Computed values

HfTiNbN3 (P3m1), (11-20) facet, 9.3 Å slab; BLYP; computed band gap: 0.00 eV
CaAgCu3Ni (Cm); GGA-PBEsol; computed band gap: 0.00 eV
YNi4GaAl2 (R-3m), (10-10) facet, 3.5 Å slab; HSEsol; computed band gap: 0.00 eV
Zr2Zn3 (P4/mbm), (100) facet, 12.9 Å slab; HSE; computed band gap: 0.00 eV
Pt3Te2 (R32), (10-10) facet, 7.8 Å slab; r2SCAN+SOC; computed band gap: 0.00 eV
Cu2TiTe3 (P2_1/m); rVV10; computed band gap: 0.00 eV
CaIr2B2, (010) film, about 9 Å thick; HSE; computed band gap: 0.00 eV
IrRh2, (001) slab, ~11 Å thick, outermost Ir replaced by Pt; HSE; computed band gap: 0.00 eV
SnGeSe3 (P21/c), sheet, 1 layer; GLLB-SC; computed band gap: 2.37 eV
CrAl12, (001) slab, slab thickness of about 8 Å; HSE; computed band gap: 0.00 eV
Ti5Fe4Rh (P4/mmm); r²SCAN (remark: doubtful); computed band gap: 0.00 eV
In2Ga2P3As (Cm); HISS; computed band gap: 1.60 eV
Cr2B (I4/mcm); MN12-SX; computed band gap: 0.00 eV; vs measured: band gap = 0 eV (tetragonal, metallic, no gap)
Co5Cu2 (Immm); GGA-PBEsol; computed band gap: 0.00 eV
Mo3W5Cr (Imm2); HISS; computed band gap: 0.00 eV
Mo8Ru (I4/mmm), (110) facet, 13.2 Å slab; WC; computed band gap: 0.00 eV